First-principles data

Q: What does PET-OMAD-S (machine-learned potential) give for Pb2CGe (space group R3m)?
A: The bulk modulus B_0 is 51 GPa.